First-principles data

* CaO6PbSnSr (Pc): DFT-HSE06 CBM effective mass 0.41 m0
* LiTa2NbO8 (C2): DFT-PBEsol (remark: doubtful: the cell isn't fully relaxed) CBM effective mass 1.34 m0
* Se2TeZn3 (Imm2): DFT-PBEsol CBM effective mass 0.09 m0
* Sr2AlVO6 (Fm-3m): DFT-PBEsol (remark: doubtful) CBM effective mass 1.18 m0
* Mg6O8Ti (Fm-3m): TASK (remark: doubtful) CBM effective mass 3.63 m0
* KLaO6Ti2 (C2/m): DFT-PBEsol (remark: doubtful) CBM effective mass 1.70 m0
* Sr3S2Te (P-3m1): DFT-PBEsol CBM effective mass 0.37 m0
* HfS8Sn2Zr (Cm): r2SCAN+D3(BJ) (remark: doubtful) CBM effective mass 0.61 m0
* AsCuS2Sc2 (I-4m2): DFT (LDA) CBM effective mass 1.06 m0
* rhombohedral KNbO3 (R3m): DFT-r2SCAN (remark: doubtful) CBM effective mass 0.78 m0
* GeS3Sb (R-3): DFT (LDA) (remark: doubtful: the gap is so narrow that the bands may be inverted) CBM effective mass 0.14 m0
* O4PbSr2 (P2_1/m): DFT-PBEsol CBM effective mass 0.48 m0
* F4In2KTl (Pm): MS0 CBM effective mass 0.52 m0
* CaSc2ZrO6 (R-3): DFT-r2SCAN (remark: doubtful) CBM effective mass 1.66 m0
* SrCa3Sn2O8 (Pm): DFT-PBEsol CBM effective mass 0.37 m0
* AcHLiP (P4/nmm): DFT-PBEsol CBM effective mass 0.22 m0
* LuO8V2Y (I-4): AM05 CBM effective mass 2.45 m0
* TiGeO4 (I-4m2), +2.4% biaxial strain in the (001) plane: PBEsol+SOC (remark: doubtful) CBM effective mass 1.02 m0
* Au2K2SSe3 (Amm2): DFT-PBEsol CBM effective mass 0.68 m0
* AlBiCaO (P6_3mc): DFT-PBEsol CBM effective mass 0.15 m0
* CsCd2BO3Cl2 (R32): DFT (LDA) CBM effective mass 0.50 m0
* BrSbSr2 (R-3m): DFT-PBEsol (remark: doubtful) CBM effective mass 0.22 m0
* MoS5TeW2 (P3m1): N12 (remark: doubtful: the gap is so narrow that the bands may be inverted) CBM effective mass 0.46 m0
* BaTl2Se4 (Cccm): DFT-PBEsol CBM effective mass 0.32 m0
* GeSb2Se4 (R-3m): r2SCAN+rVV10 (remark: doubtful: the gap is so narrow that the bands may be inverted) CBM effective mass 0.15 m0
* ClCs2LiO (P4/mmm): DFT (LDA) CBM effective mass 0.39 m0
* CuScSe2 (I-42d): DFT-PBEsol CBM effective mass 1.07 m0
* Al2Cd2Te6Zn (P1): r2SCAN+SOC CBM effective mass 0.17 m0
* Ag2GaS4Sc (I-4): HSE12s (remark: doubtful) CBM effective mass 0.39 m0
* Br4CaCsRb (I4mm): DFT-r2SCAN CBM effective mass 0.39 m0
* Na2AlGaS4 (I-4): DFT-HSE06 CBM effective mass 0.30 m0
* Ca2O4Pt (Cmmm): DFT-r2SCAN CBM effective mass 1.28 m0